At the DFT-r2SCAN level, P replacing Si at the (114)[1-10] STGB in C11b WSi2 (Si substitutional site, 0.2 Å off the boundary plane, 1 solute/0.82 nm²) (remark: not checked against measurements) shows an E_seg vs. substitutional solute in bulk WSi2 (E_seg < 0: segregation favored) of -0.43 eV.